Computed values

Ga2In2Sr [Imm2] (-2.4% isotropic strain within the (010) plane) was studied in SevenNet-l3i5 (machine-learned potential), where its strain energy Es equals 3.282 meV atom⁻¹ and its direction-averaged in-plane stress σip (positive for tension) equals -0.889 GPa.
Within DFT-PBEsol, ε-Cu3Sn [Pmmn] (+1.2% isotropic strain within the (001) plane) (remark: doubtful) is found to have a strain energy Es of 1.763 meV atom⁻¹.
Within GFN1-xTB (tight binding), zinc blende InP (-1% isotropic strain within the (001) plane) is found to have a strain energy Es of 1.304 meV atom⁻¹ and a direction-averaged in-plane stress σip (positive for tension) of -0.789 GPa.
hedenbergite (CaFeO6Si2) (-1% isotropic strain within the (100) plane) was studied in PET-OMat-S (machine-learned potential), where its strain energy Es equals 1.083 meV atom⁻¹ and its direction-averaged in-plane stress σip (positive for tension) equals -1.534 GPa.
θ-Al2O3 ((001)-plane biaxial strain: +2%, cell clamped out of plane) was studied in PET-MAD-S 1.6 (machine-learned potential), where its strain energy Es equals 10.38 meV atom⁻¹ and its direction-averaged in-plane stress σip (positive for tension) equals 8.571 GPa.
TaW7 [C2/m] (-2.25% isotropic strain within the (001) plane) was studied in EAM (force field), where its strain energy Es equals 27.94 meV atom⁻¹ and its direction-averaged in-plane stress σip (positive for tension) equals -12.63 GPa.
ordered Ge0.5Si2.5N4 [I-4] (uniaxial strain ε = -1.5% along [110]) was studied in GFN1-xTB (tight binding), where its strain energy Es equals 2.070 meV atom⁻¹ and its longitudinal stress in uniaxial tension (+) or compression (−) equals -4.113 GPa.
NaNbO3 [R3m] (under +2.25% shear between [1-100] and [11-20]) was studied in DFT-PBEsol, where its strain energy Es equals 1.218 meV atom⁻¹ and its shear component of the stress tensor equals 1.391 GPa.
A 2D sheet of ordered TiS1.5Se0.5 (uniaxially strained by -2% along a shortest lattice vector) was studied in GFN1-xTB (tight binding), where its strain energy Es equals 2.177 meV atom⁻¹ and its uniaxial stress as force per unit width (positive for tension) equals -0.981 N/m.
Within DFT-PBEsol, ZrSnSe4 [I-4] (+4.5% biaxial strain in the (110) plane, other dimensions held) is found to have a strain energy Es of 11.75 meV atom⁻¹ and a direction-averaged in-plane stress σip (positive for tension) of 1.386 GPa.
Within PET-OMAD-S (machine-learned potential), MoN2Ta [P-3m1] (+0.8% isotropic strain within the (10-10) plane) is found to have a strain energy Es of 2.769 meV atom⁻¹ and a direction-averaged in-plane stress σip (positive for tension) of 5.414 GPa.
Within DFT-PBE, Al2GaInO6 [R3] ((0001)-plane biaxial strain: +1%, cell clamped out of plane) is found to have a strain energy Es of 2.882 meV atom⁻¹ and a direction-averaged in-plane stress σip (positive for tension) of 4.963 GPa.
24R-CSi (+2.4% isotropic strain within the (0001) plane) was studied in MEAM (force field), where its strain energy Es equals 19.71 meV atom⁻¹ and its direction-averaged in-plane stress σip (positive for tension) equals 12.28 GPa.
Sn2GeSiO8 [Cmm2] (-1.5% biaxial strain in the (010) plane) was studied in MACE-MPA-0 (machine-learned potential), where its strain energy Es equals 8.412 meV atom⁻¹ and its direction-averaged in-plane stress σip (positive for tension) equals -8.763 GPa.
Within PET-OMat-S (machine-learned potential), ordered Ge0.125Si0.875 [P-43m] ((001)-plane biaxial strain: -2.25%, cell clamped out of plane) is found to have a strain energy Es of 13.43 meV atom⁻¹ and a direction-averaged in-plane stress σip (positive for tension) of -4.811 GPa.
Within rigid-ion Morse (force field), Ti2SiO6 [C2] (-1% uniaxial strain along [001]) is found to have a strain energy Es of 0.177 meV atom⁻¹ and a longitudinal stress in uniaxial tension (+) or compression (−) of -0.346 GPa.